Computed values

Ba1 Ga3 Ir2 in Cmcm by r2SCAN meta-GGA => Vzz at the Ir nucleus -22.6 ×10²¹ V/m², iridium electric field gradient (EFG) asymmetry parameter 0.12
Al1 Ga1 Hg1 Se4 in I-4 by r2SCAN+rVV10 => Vzz at the Hg nucleus 5.23 ×10²¹ V/m², mercury electric field gradient (EFG) asymmetry parameter 0.00, magnitude of e²qQ/h at the Hg site 48.9 MHz, max. NQR freq. (Hg) 24.5 MHz
Hg1 I6 La2 in P-31m by r2SCAN+rVV10 => Vzz at the Hg nucleus 0.30 ×10²¹ V/m², mercury electric field gradient (EFG) asymmetry parameter 0.00
CaAuBi in P63mc by r2SCAN+rVV10 => Vzz at the Au nucleus 5.41 ×10²¹ V/m², gold electric field gradient (EFG) asymmetry parameter 0.00
Gd1 Hg1 Rb1 Se3 in Cmcm by r2SCAN+rVV10 => Vzz at the Hg nucleus -18.6 ×10²¹ V/m², mercury electric field gradient (EFG) asymmetry parameter 0.35, magnitude of e²qQ/h at the Hg site 174 MHz, max. NQR freq. (Hg) 88.8 MHz
Ir2HfSn in P63/mmc by r2SCAN meta-GGA => Vzz at the Ir nucleus -24.8 ×10²¹ V/m², iridium electric field gradient (EFG) asymmetry parameter 0.00
Au2 Mg1 Pd1 in P4/mmm by r2SCAN meta-GGA => Vzz at the Au nucleus -13.0 ×10²¹ V/m², gold electric field gradient (EFG) asymmetry parameter 0.67, magnitude of e²qQ/h at the Au site 172 MHz, max. NQR freq. (Au) 92.0 MHz
Au1 Ca2 Ga2 in C2/m by r2SCAN meta-GGA => Vzz at the Au nucleus 19.1 ×10²¹ V/m², gold electric field gradient (EFG) asymmetry parameter 0.39, magnitude of e²qQ/h at the Au site 252 MHz, max. NQR freq. (Au) 129 MHz
Sr3CoIrO6 in C2/c by r2SCAN+U => Vzz at the Ir nucleus -29.6 ×10²¹ V/m², iridium electric field gradient (EFG) asymmetry parameter 0.43
Ni3Pd3Pt2 in Immm by r2SCAN meta-GGA => Vzz at the Pt nucleus 3.21 ×10²¹ V/m², platinum electric field gradient (EFG) asymmetry parameter 0.41
Ir1 Mn1 Y1 in Imma by r2SCAN meta-GGA => Vzz at the Ir nucleus -23.2 ×10²¹ V/m², iridium electric field gradient (EFG) asymmetry parameter 0.19, magnitude of e²qQ/h at the Ir site 458 MHz, max. NQR freq. (Ir) 230 MHz
Au1 Nb1 Rh1 Zn1 in P4mm by r2SCAN meta-GGA => Vzz at the Au nucleus -9.26 ×10²¹ V/m², gold electric field gradient (EFG) asymmetry parameter 0.00, magnitude of e²qQ/h at the Au site 122 MHz, max. NQR freq. (Au) 61.2 MHz